Computed values

Crystal, System, Theory, Remark, Result
bare β-Ga2O3(010), "surface Ga atom (bonded to 3 O, and to F of the adsorbate; 0.1 Å below the adsorbate-free surface's top heavy atom) beside reacted SiF4 (split into F3Si (on Ga and O) and F (on Ga)), coverage 0.73 per nm²", PBEsol ΔSCF on r2SCAN+rVV10 geometries, "its lab check passed, but had no case like this; the surface is metastable, as it has a lower form; other products may be lower", Ga 2p3/2 core-level shift with respect to the substrate line 0.18 eV
In0.5Ga0.5As(110) (clean surface), "surface Ga atom (bonded to 3 As, and to As of the adsorbate; 0.6 Å below the adsorbate-free surface's top heavy atom) beside intact adsorbed AsH3, areal coverage of 0.69 per square nanometer", HSE06 ΔSCF on r2SCAN+rVV10 geometries, "its lab check passed, but had no case like this; the alloy is an ordered stand-in", Ga 2p3/2 core-level shift with respect to the substrate line 0.12 eV
GaN(10-10) (clean surface), "surface Ga atom (bonded to 3 N, and to N of the adsorbate; level with the adsorbate-free surface's top heavy atom; one of 2 alike) beside the adsorbed product of the step N2H4 → NHNH2* + H* (N2H4 dissociates at a bond to H), areal coverage of 1.01 per square nanometer", HSE06 ΔSCF on r2SCAN+rVV10 geometries, "its lab check passed, but had no case like this; the product may have lower forms", Ga 2p3/2 core-level shift with respect to the substrate line 0.27 eV
amorphous InGaZnO4 with 6.9 OH per nm², "surface Ga atom (bonded to 3 O, and to N of the adsorbate; 1.1 Å below the adsorbate-free surface's top heavy atom) beside intact adsorbed SiH2(NHtBu)2, coverage 0.43 per nm²", PBEsol ΔSCF on r2SCAN+rVV10 geometries, "its lab check passed, but had no case like this; one small patch, and a learned potential made the glass; the surface is metastable, as it has a lower form; a bond of the surface opens", Ga 2p3/2 core-level shift with respect to the substrate line 0.57 eV
(101) face of alpha-cristobalite SiO2 carrying 4.9 hydroxyls per square nanometre as single silanols, "Ga atom (in C2H6GaO3; bonded to O and C, and to 2 O of the surface) of the adsorbed product of the step O-GaMe2* + O3 → O-GaMe(OOOMe)* (earlier: GaMe3 binds at O-H and loses Me as CH4), areal coverage of 0.61 per square nanometer", r2SCAN ΔSCF on r2SCAN+rVV10 geometries, not checked against measurements; the product may have lower forms, "Ga 2p3/2 BE shift vs. Ga with 3 C neighbors in gaseous Me3Ga 0.34 eV; initial-state Ga 2p3/2 chemical shift relative to Ga bonded to 3 C in gaseous trimethylgallium (GaMe3) 0.69 eV; gallium 2p3/2 core-level shift, final-state component, relative to Ga bonded to 3 C in gaseous trimethylgallium (TMGa) -0.35 eV"
GaAs(110) (clean surface), "surface Ga atom (bonded to 3 As, and to N of the adsorbate; 0.2 Å below the adsorbate-free surface's top heavy atom) beside the adsorbed product of the step N2H4 → NHNH2* + H* (N2H4 dissociates at a bond to H), areal coverage of 0.74 per square nanometer", r2SCAN ΔSCF on r2SCAN+rVV10 geometries, "its lab check passed, but had no case like this; the product may have lower forms", Ga 2p3/2 core-level shift with respect to the substrate line -0.05 eV; Ga 2p3/2 initial-state shift vs. the substrate line -0.41 eV; ΔBE_final(Ga 2p3/2) vs. substrate peak 0.36 eV
unpassivated germanium (100) in the p(2×2) tilted-dimer structure, "Ga atom (in C4H10Ga; bonded to 2 C, and to 2 Ge of the surface) of reacted GaEt3 (split into C4H10Ga (on Ge) and C2H5 (on Ge)), areal coverage of 0.78 per square nanometer", PBEsol ΔSCF on r2SCAN+rVV10 geometries, not checked against measurements; other products may be lower, shift in Ga 2p3/2 binding energy from Ga bonded to 3 C in gas-phase GaEt3 -1.80 eV